DFT results

With r2SCAN+rVV10, we obtain for Bi3SbTe6 (C2/m) a magnetic moment of 0.00 μB per atom.